When an ordered monolayer of the aminosilane C15H36N2Si (O-H* + R-SiMe2(NMe2) → O-SiMe2R* + HNMe2, R = 11-aminoundecyl) on 4H-SiC(0001) with one OH on every top-layer Si atom (2.04 molecules per nm², 1 per cell) is calculated with rev-vdW-DF2 (remark: not checked against measurements; on the hexagonally stacked one of this polytype's two terraces), the reaction energy per molecule (from the uncoated surface and the gas, negative if favourable) is -1.14 eV and the reaction energy per area (from the uncoated surface and the gas, negative if favourable) is -2.3 eV/nm².

We ran PBEsol on HSE06 geometries on Al_{Zn}-Li_{Zn} in ZnGaInO4 [P2/m] (Ga and Zn ordered in rows, charge +1, spin 1/2, about C1 symmetry, nucleus: In with 6 O at 2.15 to 2.26 Å, 3.12 Å from the atom with the most spin) (remark: the isotropic part lacks core polarization) and found that its isotropic ¹¹⁵In hyperfine coupling a is -19.2 MHz and its axial ¹¹⁵In hyperfine coupling b (A∥ = a + 2b) is -0.35 MHz.

We ran ωB97M-V//ωB97X-D3(BJ) on the complex of TiBr3 with GeH3Br produced in the gas-phase abstraction reaction between TiBr4 and GeH3 (doublet) (remark: not checked against measurements) and found that its enthalpy at 298 K relative to the separated reactants is -130.9 kJ/mol.

We ran HSE on a Si dangling bond (backed by two N and one O) with Al in place of the Si near the interface of SiO2 on Si3N4 (0.7 Å into the amorphous Si3N4 from interface 2) (remark: one site in one model; this method missed its lab check) and found that its isotropic Al-27 hyperfine coupling of the atom with the most spin (charge state -1) is 1255.5 MHz.